The etch step (*Si)2SiH2 → the surface without it + SiH2(g) (SiH2 leaving; once the site has reacted with 1 H2) on H/Si(100)-(2×1) with H-Si-Si-H dimers (lateral cell size: 1.18 nm²) was studied in r2SCAN+rVV10, where its zero-point correction to the reaction energy (to the separated products) equals -0.20 eV.
The etch step (*Si)2(*SiF)GeF + F2(g) → (*Si)(*SiF)GeF2 + *SiF (F2 breaking the Ge-Si back bond) on Si0.5Ge0.5(100)-(2×1), with one F on each dimer atom (at a site where one Ge atom starts bonded to F at 1.74, Si at 2.40, Si at 2.41, Si at 2.46 Å, 1.22 nm² cell) was studied in r2SCAN+rVV10 (remark: one random arrangement of the alloy), where its zero-point energy correction to the reaction energy, from separated reactants to product equals 0.06 eV.